Computed values

SiO2 on the polar faces of Al0.25Ga0.75N, N atom (bonded to 1 H at 1.01 Å, 1 Al at 1.91 Å and 2 Ga at 1.97 Å; bonded to the added H; 6.1 Å into the Al0.25Ga0.75N from the interface at the N face (000-1) of Al0.25Ga0.75N) at interstitial H (charge +1; 5.1 Å into the Al0.25Ga0.75N from the interface at the N face (000-1) of Al0.25Ga0.75N) in a stack / HSE06 ΔSCF (remark: atoms' shifts narrowly missed their lab check; one small model of the interface) / core-level N 1s binding-energy shift (relative to the mean line inside the Al0.25Ga0.75N without the defect): 1.25 eV